- Mg2Ag3In in Cmmm, (010) surface, 20.8 Å film: PBEsol (remark: doubtful) E$_{vac}$ − E$_{F}$ 4.30 eV
- Ti$_{3}$Ni$_{3}$Ge$_{2}$Si in P-62m, (10-10) face, film thickness 5.3 Å: BEEF-vdW E$_{vac}$ − E$_{F}$ 3.89 eV
- intermetallic LaIrGa$_{3}$ in I4mm, (100) face, film thickness 4.3 Å: SCAN+rVV10 E$_{vac}$ − E$_{F}$ 3.82 eV
- HfAuN (hafnium gold nitride), film, in (010) orientation,, approximately 10 Å thick, indexed in the ordered unit cell, with Hg on the outermost Au sites: PBEsol E$_{vac}$ − E$_{F}$ 3.96 eV
- intermetallic TaIr, film, in (101) orientation,, ≈11-Å-thick layer, film plane {210} in the underlying cubic frame, outermost Ir exchanged for Rh: r2SCAN E$_{vac}$ − E$_{F}$ 4.50 eV
- intermetallic Zr$_{3}$NiCu$_{2}$Al$_{3}$ in P-62m, (10-10) face, film thickness 22.5 Å: r2SCAN E$_{vac}$ − E$_{F}$ 3.33 eV
- Hf5C4N in I4/m, (001) surface, 6.9 Å film: r2SCAN E$_{vac}$ − E$_{F}$ 3.30 eV
- BaPt2Zn2 in I4/mmm, (100) surface, 10.8 Å film: AM05 E$_{vac}$ − E$_{F}$ 2.78 eV
- CaPt$_{3}$P (calcium platinum phosphide) in I4mm, (100) face, film thickness 6.0 Å: HSE06 E$_{vac}$ − E$_{F}$ 4.12 eV
- intermetallic TaNbCo in Fmmm, (110) face, film thickness 8.5 Å: r2SCAN E$_{vac}$ − E$_{F}$ 4.17 eV
- Ta2Nb in P-3m1, (10-10) surface, 16.1 Å film: SCAN E$_{vac}$ − E$_{F}$ 3.93 eV
- Y$_{3}$GeTe$_{2}$ in Immm, (100) face, film thickness 8.4 Å: r2SCAN E$_{vac}$ − E$_{F}$ 3.34 eV
- Ti5Sn in Cmmm, (100) surface, 8.0 Å film: PBEsol E$_{vac}$ − E$_{F}$ 4.06 eV
- LaNiSnSi (lanthanum nickel tin silicide) in Cmcm, (001) face, film thickness 6.5 Å: r2SCAN E$_{vac}$ − E$_{F}$ 3.92 eV
- intermetallic TiTaW$_{2}$ in F-43m, (110) face, film thickness 4.5 Å: N12 E$_{vac}$ − E$_{F}$ 4.20 eV
- In$_{2}$Se (diindium selenide) in P6$_{3}$/mmc, (0001) face, film thickness 22.5 Å: r²SCAN+SOC E$_{vac}$ − E$_{F}$ 3.52 eV
- intermetallic ScPd$_{5}$Zn$_{4}$ in P4/mmm, (110) face, film thickness 6.7 Å: PBEsol E$_{vac}$ − E$_{F}$ 4.57 eV
- La$_{2}$AsSb, film, in (110) orientation,, ≈9-Å-thick layer, film plane {100} in the underlying cubic frame, outermost La exchanged for Sc: PBEsol E$_{vac}$ − E$_{F}$ 4.55 eV
- OsO$_{2}$Cl$_{2}$, neutral point defect Os$_{\mathrm{Cl}}$ in a sheet, calculated in a cell of 20 atoms: HSE06 (remark: doubtful) E$_{vac}$ − E$_{F}$ 6.59 eV
- intermetallic CoAg$_{3}$Cu$_{2}$ in C2/m, (100) face, film thickness 12.3 Å: r2SCAN E$_{vac}$ − E$_{F}$ 4.26 eV
- GaAlAs$_{2}$ (gallium aluminum arsenide) in P-3m1, (11-20) face, film thickness 7.5 Å: SCAN+rVV10 E$_{vac}$ − E$_{F}$ 5.58 eV
- V$_{4}$InC$_{2}$Sb in P-6m2, (11-20) face, film thickness 6.1 Å: HISS E$_{vac}$ − E$_{F}$ 4.18 eV
- intermetallic MnFe in P-6m2, (11-20) face, film thickness 4.9 Å: PBEsol+SOC (remark: doubtful) E$_{vac}$ − E$_{F}$ 4.05 eV
- Al$_{5}$As$_{2}$Sb$_{3}$ in Cm, (010) face, film thickness 6.3 Å: PBEsol E$_{vac}$ − E$_{F}$ 5.08 eV